Calculated properties

GGA-PBEsol run on ZnTa3B8 (P6/mmm, #191) finished: density of states within about 0.4 eV of the Fermi level = 0.234 states/eV per atom
HSE06+D3(BJ) run on Nb2TiSnS8 (P-1, #2), +1.5% uniaxial deformation along [001] finished: density of states within about 0.4 eV of the Fermi level = 0.336 states/eV per atom, energy relative to the unstrained cell = 1.535 meV/atom, uniaxial stress, positive in tension = 1.755 GPa
r²SCAN run on CuAsSe (Pnma, #62) finished: density of states within about 0.4 eV of the Fermi level = 0.128 states/eV per atom
HISS+SOC run on MgScPt (P21/m, #11) finished: density of states within about 0.4 eV of the Fermi level = 0.425 states/eV per atom
r²SCAN+SOC run on Y6P3TeS2 (C2/m, #12), [100]–[010] shear strain: +3.38% finished: density of states within about 0.4 eV of the Fermi level = 0.329 states/eV per atom
GGA-PBEsol run on ScCoIr2B2 (Cccm), -2% biaxial strain in the (010) plane finished: density of states within about 0.4 eV of the Fermi level = 0.456 states/eV per atom, energy relative to the unstrained cell = 14.90 meV/atom, mean in-plane stress, positive in tension = -10.16 GPa
rev-vdW-DF2 run on PtSe2 (C2/m, #12) finished: density of states within about 0.4 eV of the Fermi level = 0.228 states/eV per atom
r²SCAN+rVV10 run on WHf3Se8 (P-6m2, #187), lattice parameters set to WHf3S8 values finished: density of states within about 0.4 eV of the Fermi level = 0.189 states/eV per atom
r²SCAN-L run on Ta2Mo3W (Cmmm) finished: density of states within about 0.4 eV of the Fermi level = 0.546 states/eV per atom, energy of mixing from Ta5W and Mo5W in the Cmmm structure = -144.3 meV/atom
r²SCAN+SOC run on Ga7P3Bi2Sb2 (R3m), on the lattice of In7P3Bi2Sb2 finished: density of states within about 0.4 eV of the Fermi level = 0.129 states/eV per atom
HSE run on Pb3Si3Ge2 (Pmm2, #25) finished: density of states within about 0.4 eV of the Fermi level = 0.172 states/eV per atom, energy of mixing from Pb3Ge5 and Pb3Si5 in the Pmm2 structure = 17.69 meV/atom
r²SCAN run on Mn2Co3RuSn2 (Fmmm, #69) finished: density of states within about 0.4 eV of the Fermi level = 0.737 states/eV per atom, spin polarisation near the Fermi level = 0.88 %, highest zone-centre vibration of the computed cell = 292.6 cm⁻¹, largest spin moment on one atom = 3.655 μB, energy of mixing from MnCo2Sn and MnRu2Sn in the P4/mmm structure = 35.67 meV/atom
optB86b-vdW run on Si5C (P-6m2, #187) finished: density of states within about 0.4 eV of the Fermi level = 0.129 states/eV per atom
HISS run on V2Pd8NiRu (C2/m), +0.8% uniaxial strain along [010] finished: density of states within about 0.4 eV of the Fermi level = 0.613 states/eV per atom
GGA-PBEsol run on CrWCl2F4 (C2/m, #12) finished: density of states within about 0.4 eV of the Fermi level = 0.553 states/eV per atom, spin polarisation near the Fermi level = -50.56 %, largest spin moment on one atom = 2.950 μB
LDA run on Hf3Nb5Ru4 (I4/mmm) finished: density of states within about 0.4 eV of the Fermi level = 0.840 states/eV per atom